Simulation summary

According to revPBE+D3(BJ), Sn3C2Ge [P3m1] (-1.2% biaxial strain in the (0001) plane) has a volume per atom of 19.4 Å³/atom. According to AM05, Sc<sub>5</sub>YN<sub>6</sub> [C2/m, No. 12] has a D(E) averaged from about 0.4 eV below to about 0.4 eV above E<sub>F</sub> of 0.043 states/eV per atom. According to DFT (LDA), K<sub>3</sub>NaCrCl<sub>6</sub> [R-3m, No. 166] has a D(E) averaged from about 0.4 eV below to about 0.4 eV above E<sub>F</sub> of 0.237 states/eV per atom, a spin polarization near the Fermi level of 100 % and a maximum spin magnetic moment on a single atom of 3.384 μ_B. At the PET-OMAD-S+D3(BJ) (machine-learned potential) level, In<sub>3</sub>GaPAs<sub>3</sub> [R3m, No. 160] (+3% [11-20] uniaxial strain, lateral dimensions fixed) shows an E<sub>strained</sub> − E<sub>unstrained</sub> of 6.726 meV atom⁻¹ and a uniaxial stress (tension positive) of 2.826 GPa. At the revPBE level, nickelphosphide (trinickel phosphide) shows a D(E) averaged from about 0.4 eV below to about 0.4 eV above E<sub>F</sub> of 0.666 states/eV per atom. In experiments on Al0.8Ga0.2Sb (alloy, F-43m), the band gap is 1.49 eV (300 K, cast ingot, p-type 8.6e17 to 2.8e18 cm-3, optical). According to HSE06@PBE, GaAl<sub>4</sub>Sb<sub>5</sub> [Cm, No. 8] has a calculated smallest direct gap of 1.779 eV. According to DFT-PBEsol, Fe3Si [Pm-3m] (remark: doubtful) has a bulk modulus of 225 GPa. At the DFT-PBEsol level, La2CdSnO6 [P4/mmm] shows a volume per atom of 14.2 Å³/atom. At the DFT-PBEsol level, SrCaCd4Sb4 [P-3m1] (+1% biaxial strain in the (0001) plane) shows a unit-cell edge length a of 4.720 Å, a lattice constant c of 15.11 Å, a ρ of 6.063 g/cm³, an avg. NN distance r<sub>NN</sub> of 2.962 Å, a minimum first-shell distance around Ca of 3.234 Å and a distance from calcium to the furthest atom in its first coordination sphere of 3.234 Å. In experiments on Mn5Si3 (P63/mcm), the formation enthalpy is -200.9 kJ/mol (298 K). According to MS2, hexagonal Mn5Si3 [P63/mcm] (remark: doubtful: it includes the strain energy of another functional's geometry) has a ΔH<sub>f</sub> of -0.29 eV/atom. At the DFT-PBEsol level, SrMnCO<sub>2</sub> [Pmmm, No. 47] shows a distance from oxygen to the furthest atom in its first coordination sphere of 1.977 Å. At the DFT-PBE level, TaNbAl<sub>6</sub> [Cmmm, No. 65] (-2.25% equibiaxial strain in (010), other strain components zero) shows a D(E) averaged from about 0.2 eV below to about 0.2 eV above E<sub>F</sub> of 0.130 states/eV per atom. According to r²SCAN+rVV10, Pt<sub>3</sub>NiS<sub>4</sub> [R3m, No. 160] has a D(E) averaged from about 0.2 eV below to about 0.2 eV above E<sub>F</sub> of 0.542 states/eV per atom. Experiment gives SiO2 (quartz, P3121) a band gap of 9.0 eV (approximate). According to HSE06@PBE, silicon dioxide [Imma, No. 74] has a calculated band gap of 7.15 eV. At the DFT-PBE level, YbCrMnBi<sub>2</sub> [P3m1, No. 156] ((0001) in-plane biaxial strain of +1%) (remark: 4f moments left out) shows a D(E) averaged from about 0.2 eV below to about 0.2 eV above E<sub>F</sub> of 0.497 states/eV per atom, a spin polarization near the Fermi level of -51.64 %, a maximum spin magnetic moment on a single atom of 3.903 μ_B, an E<sub>strained</sub> − E<sub>unstrained</sub> of 0.823 meV atom⁻¹ and an average in-plane stress (tensile positive) of 0.520 GPa. According to DFT-PBE, HfZrSe<sub>4</sub> [Pmmn, No. 59] has an orientationally averaged effective hole mass (harmonic average) of 0.266 m0.